## hexagonal diamond silicon, (10-10) slab, film thickness: 6.6 Å, termination: H
HSEsol results
IP: 5.1 eV